First-principles data

Task: estimate the r²SCAN result for Ba3ScTi2O9 in P-3m1.
Answer: mean Bader basin volume (Ba) 21.1 Å³, mean Bader basin volume (Sc) 8.2 Å³, mean Bader basin volume (Ti) 6.9 Å³ and mean Bader basin volume (O) 12.8 Å³